- Mg2Cd2HgS5 (Imm2, No. 44): DFT (PBEsol) bulk modulus 59 GPa
- V3Se2 (I4/mmm, No. 139): rVV10 volume 17.1 Å³ per atom
- Ba2PtCuN (P4/mmm, No. 123): DFT (PBEsol) density 7.520 g/cm³, mean distance to the nearest neighbour 2.567 Å, lattice constant a 5.646 Å, lattice constant c 3.791 Å, mean distance from the Pt site to its 2 nearest neighbours 1.895 Å
- TiMnRhSi (F-43m, No. 216): HSE06 hybrid DFT electron effective mass 0.53 electron masses